Simulation summary

* OH-terminated m-HfO$_{2}$($\bar{1}$11) (terminal OH: 2.3 nm⁻², bridging OH: 2.3 nm⁻²), Hf atom (in C13H17HfO; bonded to O and 10 C, and to O of the surface) of the adsorbed product of the step O-H* + Hf(MeCp)2Me(OMe) → O-Hf(MeCp)2(OMe)* + CH4, adsorbed at a surface density of 0.76 × 10¹⁴ per cm²: PBEsol ΔSCF on r²SCAN+rVV10 geometries (remark: not checked against measurements; the product may have lower forms; less sure for a transition metal in a compound) core-level Hf 4f7/2 binding-energy shift (relative to Hf bonded to O and 11 C in gaseous Hf(MeCp)2Me(OMe)) 0.50 eV